Calculated properties

Within v2-sregTM, Hf$_{3}$NbCN$_{3}$ in P3m1, #156 (cell parameters taken from Hf$_{3}$ZrCN$_{3}$) is found to have a calculated VBM–CBM gap of 0.00 eV.